Simulation summary

r2SCAN predicts that InBH4 [Cmcm] has a D_calc of 2.95 g cm⁻³, an E_hull (compound itself excluded from the hull) of 76 meV atom⁻¹ and an energy of cohesion of 2.98 eV per atom.

r2SCAN+U predicts that FeMoF6 [#13] has a D_calc of 2.89 g cm⁻³ and an E_hull (compound itself excluded from the hull) of 33 meV atom⁻¹.

r2SCAN gives Ni5CuSbSe2 [#119] a D_calc of 7.96 g cm⁻³, an E_hull (compound itself excluded from the hull) of 78 meV atom⁻¹, an energy of cohesion of 4.01 eV per atom and a DOS at E_F of 0.63 per eV per atom.

r2SCAN predicts that Zn3Ge3N4 [#7] has a D_calc of 6.11 g cm⁻³, an E_hull (compound itself excluded from the hull) of 72 meV atom⁻¹, an energy of cohesion of 3.72 eV per atom and a DOS at E_F of 0.05 per eV per atom.

r2SCAN gives CuMoO3 [#11] a D_calc of 5.16 g cm⁻³, an E_hull (compound itself excluded from the hull) of 42 meV atom⁻¹, an energy of cohesion of 5.23 eV per atom and a DOS at E_F of 0.14 per eV per atom.

r2SCAN predicts that Zn5O4 [#115] has a D_calc of 5.95 g cm⁻³, an E_hull (compound itself excluded from the hull) of 31 meV atom⁻¹, an energy of cohesion of 3.50 eV per atom and a DOS at E_F of 0.04 per eV per atom.

r2SCAN gives Au6AlSi [#225] a D_calc of 15.13 g cm⁻³, an E_hull (compound itself excluded from the hull) of 197 meV atom⁻¹, an energy of cohesion of 3.54 eV per atom and a DOS at E_F of 0.32 per eV per atom.

r2SCAN+rVV10 predicts that GeTeSe [#156] has a D_calc of 6.05 g cm⁻³, an energy of cohesion of 3.10 eV per atom and a DOS at E_F of 0.513 per eV per atom. Experimentally, GeTeSe (β) has a density of 5.2 g/cm³ (phase obtained by shock compression).

r2SCAN predicts that MnInAl2 [P4/nmm] has a D_calc of 5.37 g cm⁻³, an E_hull (compound itself excluded from the hull) of 23 meV atom⁻¹, an energy of cohesion of 3.38 eV per atom and a DOS at E_F of 0.36 per eV per atom.

r2SCAN gives GaHfN2 [#186] a D_calc of 9.54 g cm⁻³, an E_hull (compound itself excluded from the hull) of 444 meV atom⁻¹, an energy of cohesion of 5.56 eV per atom and a DOS at E_F of 0.40 per eV per atom.

r2SCAN gives Hf3CdB4 [R-3m] a D_calc of 11.20 g cm⁻³, an E_hull (compound itself excluded from the hull) of 13 meV atom⁻¹, an energy of cohesion of 6.43 eV per atom and a DOS at E_F of 0.32 per eV per atom.

r2SCAN predicts that PdCrTe2 [#164] has a D_calc of 7.78 g cm⁻³, an E_hull (compound itself excluded from the hull) of 91 meV atom⁻¹, an energy of cohesion of 3.38 eV per atom and a DOS at E_F of 0.48 per eV per atom.